DFT results

We ran r2SCAN ΔSCF on am-Ga2O3 (defect-free, quenched sample 2) (remark: such values missed their lab check; a learned potential made the glass) and found that its change in the average O 1s − Ga 2p binding energy difference relative to crystalline β-Ga2O3 is -0.12 eV.